1. N adatoms on the stepped Rh(211) surface, 1.4 N atoms/nm², most stable site: RPBE on rescaled rev-vdW-DF2 geometries (remark: the same calculation in rev-vdW-DF2 missed its lab check on pure metals) E_ad of N with μ_N = E(NH3) − (3/2) E(H2) (gas-phase molecules, negative if exothermic) 0.43 eV
2. amorphous SiO2 with 4.1 OH/nm², band of the N-C stretch of CH2 bonded to C and N (mixed with the N-C stretch of CH3 bonded to N; one mode per cell) at the reacting site before the step O-H* + (O)2Hf(NEtMe)2* → (O)3Hf(NEtMe)* + HNEtMe (earlier: Hf(NEtMe)4 binds at O-H and loses NEtMe as HNEtMe, then the grafted group loses NEtMe as HNEtMe to another O-H), 1.5 nm² cell: rev-vdW-DF2 (remark: not checked against measurements; one small patch, and a learned potential made the glass) infrared intensity I_⊥ (per cell, field perpendicular to the surface plane) 1.0 km/mol
3. bare W(110), surface W atom (bonded to 10 W, and to Si of the adsorbate; level with the adsorbate-free surface's top heavy atom) beside the adsorbed product of the step SiCl4 → SiCl3* + Cl*, coverage 0.88 per nm²: r²SCAN on r²SCAN+rVV10 geometries (remark: the product may have lower forms) ground-state q_Bader(W) -0.01 e, Bader charge on core-ionised W, counting the hole's positive charge -0.67 e
4. WCl5* + Si* → WCl4* + SiCl* step on Si-terminated tetragonal WSi2(112) bearing a Si precoverage of 14.5 atoms per nm², 1.24 nm² cell: harmonic transition-state theory on r²SCAN+rVV10//rev-vdW-DF2 (remark: the same calculation in rev-vdW-DF2 missed its lab check on clean surfaces' barriers; the surface itself rearranges; an adsorbed state may be short-lived; the layer rearranges into a lower form than its reference; the barrier may be too high, as the path starts above the reactants' lowest state; the search may have missed a lower arrangement of the layer; the path may rise further; only an estimate, as no saddle converged; further bonds break past the saddle) base-10 logarithm of the per-site reverse rate constant in s⁻¹ at 300 °C and unit coverages -11.3
5. clean InP(110), reaction H2 → H* + H* (dissociative adsorption), 1.47 nm² cell: rev-vdW-DF2//r²SCAN+rVV10 (remark: r2SCAN+rVV10 missed its lab check on barriers) activation barrier relative to the adsorbed state 1.48 eV, transition-state energy relative to the separated reactants 1.41 eV, reverse reaction barrier 1.16 eV, E_a,overall (largest energy increase from any state to a later one) 1.48 eV
6. monoclinic ZrO2 (space group P21/c), C on O's site next to Mg on Zr's site, charge 0, spin 1, on the O site with 3 Zr at a mean 2.09 Å, about C1 symmetry, nucleus: Mg with 6 O at 2.00 to 2.34 Å and 1 C at 2.40 Å, part of the defect, 2.4 Å from the atom with the most spin: PBEsol on HSE06 geometries (remark: the sign means little, as η is near 1) C_Q(²⁵Mg) -3.45 MHz
7. bixbyite In2O3(111) fluorinated with 3.4 bridging F per nm², recoil ejection of F from the surface, kick along the outward normal to the F atom, which has 3 F-In bonds to the surface and lies 0.32 Å below the highest atom, 1.78 nm² cell at 0 K, one trajectory after a recoil of 6.236 eV: r²SCAN molecular dynamics instantaneous restoring force experienced by F at time 6.89 fs 2.26 eV/Å, instantaneous restoring force experienced by F at time 14.51 fs 2.70 eV/Å, instantaneous restoring force experienced by F at time 21.87 fs 2.34 eV/Å, instantaneous restoring force experienced by F at time 32.48 fs 1.55 eV/Å, instantaneous restoring force experienced by F at time 45.39 fs 0.82 eV/Å, instantaneous restoring force experienced by F at time 57.8 fs 0.47 eV/Å
8. amorphous In-Ga oxide (In:Ga = 2:1), O atom (bonded to 3 In; 3.28 Å from the defect) at an O vacancy (charge +2; the missing O was bonded to 4 In; nearest metals In at 2.3 Å, In at 2.3 Å, In at 2.5 Å, In at 2.7 Å and Ga at 3.8 Å): r2SCAN (remark: not checked against measurements; a learned potential made the glass; without the cell's charged background, about 0.2 eV higher per unit of positive charge; with the core hole its sign may differ) O 1s XPS binding energy shift (initial-state approximation) referenced to the mean of all O sites in the defect-free film 0.05 eV, change in the atom's initial-state O 1s binding energy on introducing the defect 0.40 eV